{"compound": "hcp Ru(0001) / 7.2 Cl atoms per nm² / CsCl-type RuAl(110) junction", "system": "from bottom to top, 15:8 cell coincidence, strain no more than 2%, close-packed rows aligned", "method": "r²SCAN", "remark": "an idealized interface; a lower structure may exist", "q_Bader(Cl), interlayer average [e]": -0.69, "d_min(Cl-Al) [Å]": 2.21, "d_min(Cl-Ru) [Å]": 2.35}
{"compound": "D023 Al3Zr(114) / 7.7 Cl atoms per nm² / D023 Al3Zr(114) junction", "system": "stack order from bottom to top, close-packed directions parallel, twin-related electrodes", "method": "r²SCAN", "remark": "an idealized interface; a lower structure may exist", "q_Bader(Cl), interlayer average [e]": -0.83, "d_min(Cl-Al) [Å]": 2.23, "d_min(Cl-Zr) [Å]": 2.46}